Simulation summary

With mBEEF, we obtain for a neutral native Ca interstitial in tetragonal CaPtRuSi2 in I-4m2 (25-atom simulation cell) a DOS within ~0.4 eV of EF of 0.302 states/eV per atom.

With MS0, we obtain for Hf2ZrVN4 in R3m a DOS within ~0.4 eV of EF of 0.467 states/eV per atom.

With mBEEF, we obtain for a neutral Ca monovacancy in tetragonal Ca2Ge4Pd3Rh in P-4m2 (40-atom simulation cell) a DOS within ~0.4 eV of EF of 0.429 states/eV per atom.

Calculations on Zn on the Pd site in tetragonal Cu6PdPt in P4/mmm (1 in every 4 substituted) with PBEsol yield a DOS within ~0.4 eV of EF of 0.357 states/eV per atom.

Calculations on tetragonal NSc2SnTi in P4/mmm with BEEF-vdW yield a DOS within ~0.4 eV of EF of 0.832 states/eV per atom.

Calculations on Ag on the Y site in hexagonal yttrium disilicide (1 in every 8 substituted) with HSE06 yield a DOS within ~0.4 eV of EF of 0.413 states/eV per atom.

Calculations on a neutral Au monovacancy (site 5 of 7) in orthorhombic Au14GeMn in Amm2 (32-atom simulation cell) with PBEsol yield a DOS within ~0.4 eV of EF of 0.378 states/eV per atom, a spin polarisation in the vicinity of the Fermi level of -11.49 % and a largest local magnetic moment (spin contribution) of 4.082 μB.

With LDA, we obtain for trigonal Mo3N6W2Zr in P312 a DOS within ~0.4 eV of EF of 0.442 states/eV per atom.

With BEEF-vdW, we obtain for monoclinic Hf2Se10V2Zr in C2/m a DOS within ~0.4 eV of EF of 0.489 states/eV per atom, a spin polarisation in the vicinity of the Fermi level of 69.70 % and a largest local magnetic moment (spin contribution) of 1.291 μB.

With r2SCAN, we obtain for a neutral Ag monovacancy in trigonal AgNi2Te3 in P-3m1 (36-atom simulation cell) a DOS within ~0.4 eV of EF of 0.344 states/eV per atom.

Calculations on tetragonal Al2GaInSb4 in P-42m with PBEsol yield a DOS within ~0.4 eV of EF of 0.404 states/eV per atom.

With HSE06, we obtain for a neutral Yb vacancy in YbPt2 in Fd-3m (24-atom cell) a DOS within ~0.4 eV of EF of 0.550 states/eV per atom.

With WC, we obtain for Pt on the Pd site in rhombohedral Pd3Te8 in R-3 (1 in every 9 substituted) a DOS within ~0.4 eV of EF of 0.521 states/eV per atom.

With PBEsol, we obtain for W substituting for Sc in Y2Sc2In2O in I4/mmm (25% W) (remark: doubtful: the average over energy may be far from the value at the Fermi level itself, and can even change the other way) a DOS within ~0.4 eV of EF of 0.631 states/eV per atom.

Calculations on a neutral Pt monovacancy (site 2 of 5) in tetragonal CrMoPt14 in P4/mmm (32-atom simulation cell) with PBEsol yield a DOS within ~0.4 eV of EF of 1.116 states/eV per atom, a spin polarisation in the vicinity of the Fermi level of 15.08 %, a total magnetic moment per cell of 4.08 μB and a largest local magnetic moment (spin contribution) of 2.464 μB.

With r2SCAN-L, we obtain for tetragonal Bi4PdRh in P4/mmm a DOS within ~0.4 eV of EF of 0.542 states/eV per atom.

With r2SCAN, we obtain for trigonal CoGa6Ni2 in P-3m1 a DOS within ~0.4 eV of EF of 0.488 states/eV per atom.

With LDA, we obtain for Ta on the Zr site in hexagonal Hf6MnZr2 in P-62m (1 in every 6 substituted) a DOS within ~0.4 eV of EF of 1.166 states/eV per atom.

Calculations on tetragonal Ni6SiV in P4/mmm with HSE12s (remark: doubtful: the average over energy may be far from the value at the Fermi level itself, and can even change the other way) yield a DOS within ~0.4 eV of EF of 0.459 states/eV per atom.

With PBEsol, we obtain for tetragonal AgAl9CuTi in P4mm a DOS within ~0.4 eV of EF of 0.409 states/eV per atom.

Calculations on the neutral O interstitial in tetragonal Cu4Pd5 in I4/mmm (27-atom simulation cell) with r2SCAN yield a DOS within ~0.4 eV of EF of 0.872 states/eV per atom.

With r2SCAN+rVV10+SOC, we obtain for Cu on the Mg site in tetragonal MgRhY2 in P4/mmm (1 in every 8 substituted) a DOS within ~0.4 eV of EF of 0.686 states/eV per atom.

Calculations on Si on the C site in cubic C6Cr23 in Fm-3m (1 in every 6 substituted) with r2SCAN yield a DOS within ~0.4 eV of EF of 0.826 states/eV per atom.

With r2SCAN, we obtain for Ga substituting for Ge in Ca2Cu3Ge in P63/mmc (1 in 6) a DOS within ~0.4 eV of EF of 0.381 states/eV per atom.